Calculated properties

(10-10) strontium phosphide surface [P-3m1, No. 164], 13.2 Å film / DFT (PBEsol) / nearest-neighbor distance averaged over all atoms: 2.977 Å / slab thickness d between the centres of the outermost atoms: 11.67 Å / shortest interatomic distance: 2.929 Å
PdCaO3 [Cmcm, No. 63], neutral O vacancy (4-fold site), 30-atom cell, from the pure elements / optB86b-vdW (remark: doubtful: it includes the strain energy of another functional's geometry) / defect formation energy: 2.4 eV
CsCaP [P4/nmm], neutral P vacancy, 48-atom cell / AM05 / computed max. energy gap near EF: 0.917 eV / computed occupied-unoccupied gap: 0.000 eV
Au3In5Sn, (010) film, about 14 Å thick ({110} on the underlying cubic axes), with Ag for the outermost In / HSE06 hybrid DFT / near-Fermi-level density of states (DOS, window half-width ≈ 0.2 eV): 0.299 states/eV per atom